According to hybrid DFT (HSE06), MgAl₂GeN₄ (Pmn2₁) has an energy of formation of -1.06 eV/atom.

At the DFT (r2SCAN) level, Ca₂SbF (Pmmn) shows a volume of 25.4 Å³/atom.

At the r2SCAN+rVV10 level, InSiS3 (I4/m) shows a calculated least direct gap of 2.39 eV.

According to r2SCAN+rVV10, Sr(OH)₂ (Pnma) has an energy of formation of -2.01 eV/atom. When it is measured, the formation enthalpy is -959 kJ/mol (298 K).